DFT results

Formula & Space group & Case & Theory & Remark & Result \\
\hline
SiH$_2$Br$_2$(a) → SiHBr$_2$(a) + H(a) on the Si-terminated (10$\bar{1}$2) face of TaSi$_2$ & - & - & optB88-vdW//rev-vdW-DF2 & the same calculation in rev-vdW-DF2 missed its lab check; it probably has a faster way to split & E$_{TS}$ − E$_{IS}$, with the adsorbed reactant as initial state 0.03 eV; apparent activation energy relative to the gas-phase reactant -0.80 eV \\
ThCr2Si2-type Pd$_2$SrSb$_2$ & I4/mmm & r2SCAN-relaxed structure & PBEsol + Boltzmann transport with a constant mean free path & the same calculation in r2SCAN missed its lab check & effective carrier density derived from the magnitude of the averaged Hall coefficient at 295 K 9.01 ×10²² cm⁻³; μ$_H$(295 K) per nm of mean free path 0.448 cm²/(V s) \\
a-InGaZnO$_4$ at a low density of 5.24 g/cm³ & - & Ga atom (neighbours O at 1.83, 1.86 and 1.96 Å; H at 1.55 Å; nearest metal Ga at 3.06 Å; 1.55 Å from the defect) at an O vacancy holding one H (charge -1; as H on metal; the missing O was bonded to 2 Ga and 1 Zn; nearest metals Ga at 2.0 Å, Ga at 2.2 Å, In at 2.6 Å, Zn at 2.6 Å and Ga at 3.3 Å) & LAK ΔSCF on r2SCAN geometries & not checked against measurements; a learned potential made the glass; it may ionize in a larger cell; metals trap two of the electrons, and in HSE06 such forms are almost never as stable as charge +1; without the cell's charged background, about 0.2 eV higher per unit of positive charge & Ga 2p core-level binding energy shift relative to the Ga average in the defect-free film -0.36 eV \\
bare Ru(0001) & - & surface Ru atom (bonded to 9 Ru, and to Cl of the adsorbate; level with the adsorbate-free surface's top heavy atom; one of 4 alike) beside reacted SiCl4 (split into Cl3Si (on Ru) and Cl (on Ru)), coverage 0.99 per nm² & r2SCAN ΔSCF on r2SCAN+rVV10 geometries & its lab check passed, but had no case like this; other products may be lower & Ru 3d5/2 binding energy (referenced to the Fermi level, calibrated to one measured line) 279.74 eV; Ru 3d5/2 relative binding energy (substrate line set to zero) -0.25 eV; initial-state contribution to the Ru 3d5/2 core-level shift relative to the substrate peak -0.20 eV; screening component of the substrate-referenced ruthenium 3d5/2 binding-energy shift -0.05 eV \\
Si & - & (V$_{\mathrm{Si}}$ + C$_{\mathrm{Si}}$) complex, charge +1, spin 1/2, about C3v symmetry, nucleus: Si with 4 Si at 2.35 to 2.36 Å, 5.55 Å from the atom with the most spin, mean of 3 alike & r2SCAN on HSE06 geometries & sensitive to the k-mesh; the isotropic part lacks core polarization & ²⁹Si isotropic hyperfine coupling constant -7.06 MHz; ²⁹Si anisotropic hyperfine parameter b (with A∥ = a + 2b) -1.86 MHz \\
CoCp2 adsorbed on bare Pt(111) & - & coverage 0.94 per nm², reacted: split into CoC10H9 (on Pt) and H (on Pt), 1 C-H bond opened & r2SCAN+rVV10 & this method missed its lab check; other products may be lower & reactive adsorption energy E$_{ads}$ vs. gas-phase adsorbate (more negative = stronger binding) -2.82 eV \\
O$_2$* → 2 O* on acac-precovered Ir(111) (3.1 acac/nm²) & - & 1.61 nm² cell, acac: acetylacetonate & optB88-vdW//rev-vdW-DF2 & the same calculation in rev-vdW-DF2 missed its lab check on clean surfaces' barriers; the layer rearranges into a lower form than its reference; the layer has a lower arrangement that the search missed; the barrier may be far too high, as the path may not begin at the reactant's lowest pose; counts from the reactant's rearranged layer; the top may be too high, as its layer is in a higher form than the reactant's; the search may have missed a lower arrangement of the layer & E$_a$,rev (from separately adsorbed products) 2.50 eV \\
gaseous methyl isocyanide (CNMe) & - & C atom (bonded to 3 H and N), gas phase, single molecule & HSE06 ΔSCF on r2SCAN+rVV10 geometries & - & C 1s core-electron binding energy (CEBE) relative to vacuum after calibration to a single measured line 293.39 eV; carbon 1s core-electron binding energy shift (ΔCEBE) from C bonded to 4 H in gaseous CH$_4$ 2.55 eV \\
a-GaZnO (Ga:Zn = 5:1) & - & O vacancy (charge +1; the missing O was bonded to 3 Ga; nearest metals Ga at 1.6 Å, Ga at 2.0 Å, Ga at 2.1 Å, Zn at 3.1 Å and Ga at 3.1 Å) & LAK on r2SCAN geometries & not checked against measurements; a learned potential made the glass; this form is never the stable one in HSE06 & square root of the second central moment of the full EPR spectrum due to In, Ga and H hyperfine interactions 134.6 mT; rms EPR linewidth ΔB$_{rms}$ (whole pattern, In, Ga and H hyperfine structure, top-contributing nucleus left out) 6.5 mT; spin participation number divided by the number of atoms in the cell (N ≈ 170) 0.027 \\
gas-phase reaction SiH3(SH) → SiH3 + SH & - & - & ωB97M-V//PBE0-D3(BJ) & not checked against measurements & bond dissociation enthalpy (BDE) at 298 K 371.7 kJ/mol; reaction Gibbs free energy at 298 K and 1 bar 330 kJ/mol; reaction Gibbs free energy at 500 K and 1 bar 301 kJ/mol; reaction Gibbs free energy at 700 K and 1 bar 273 kJ/mol \\
pair of neutral C and Tc atoms in vacuum & - & lowest state found, impact parameter b = 0, vs. E$_{cm}$ & scalar-relativistic CCSD(T) & not checked against measurements & closest-approach distance at 1000 eV 0.4018 Å; closest-approach distance at 3000 eV 0.2584 Å \\
reaction Mo((CH3)3CN)2(N(CH3)2)2(g) + 4 SiH3Cl(g) → MoSi2(s) + (CH3)3CNH2(g) + CH3C(CH2)CH3(g) + 2 CH3NCH2(g) + 2 SiCl2(g) + 5 H2(g) + NH3(g) & - & - & r2SCAN+rVV10//rev-vdW-DF2 & this method missed its lab check, putting depositions too far uphill & electronic energy of reaction 3.10 eV; reaction free energy ΔG(T = 200 °C, p$_i$ = 1 bar for each gas) -1.71 eV; reaction free energy ΔG(T = 300 °C, p$_i$ = 1 bar for each gas) -2.64 eV; reaction free energy ΔG(T = 400 °C, p$_i$ = 1 bar for each gas) -3.57 eV \\
amorphous-phase SiO$_2$ & - & reaction Si-O + H2 → Si-H + H-O of one molecule with one Si-O bond, transition state for attack on a representative 1.63 Å Si–O bond, attacked Si coordinated by 4 O, leaving O by 2 Si at 142° to that bond & r2SCAN+rVV10 & a learned potential made the glass & imaginary normal-mode frequency with the remainder of the glass matrix immobilized 769 cm⁻¹; leaving-group distance d(Si–O_lg) at the attacked Si 1.83 Å; d(Si–H) between the attacked atom and the attacking atom from the molecule 1.68 Å; distance between the molecule's attacking and transferred hydrogen atoms 1.25 Å; O···H distance (leaving atom to transferred atom) 1.07 Å \\
Si$_2$Cl$_6$ adsorbate on a hydroxylated monoclinic HfO$_2$($\bar{1}$11) surface with terminal and bridging OH coverages of 2.3 and 2.3 per nm², respectively & - & associative (non-dissociative) adsorption at 0.76 nm⁻² & r2SCAN+rVV10 & not checked against measurements; partly dissociated, with a bond stretched by over 18%; at best metastable, as a reacted form is lower in r2SCAN+rVV10 & adsorption energy, negative when adsorption is favourable -1.97 eV \\
reaction AlH2(Me-amd)* → AlH(Me-amd)* + H* on Al/Ni-terminated NiAl(110) & - & Me-amd: N,N'-dimethylacetamidinate & rev-vdW-DF2 & this method puts whole depositions too far uphill & ΔE$_r$ (each adsorbed species calculated separately) -0.17 eV \\
the reaction Rh(cod)(Cp)* → Rh(cyclo[CH2CH2CHCHCH2CHCHCH])(Cp)* + H* on Rh(111) precovered with 7.6 O per nm² & - & 1.57 nm² cell, cod: 1,5-cyclooctadiene & harmonic transition-state theory on r2SCAN+rVV10//rev-vdW-DF2 & the same calculation in rev-vdW-DF2 missed its lab check on clean surfaces' barriers; the layer rearranges into a higher form than its reference, and a lower one may exist; the search may have missed a lower arrangement of the layer; the slab's lower magnetic state isn't used; may be too fast, as any rise to the separated fragments isn't counted & log10 of the forward rate constant in s⁻¹ at 200 °C 6.5; log10 of the forward rate constant in s⁻¹ at 300 °C 7.8; log10 of the forward rate constant in s⁻¹ at 400 °C 8.7 \\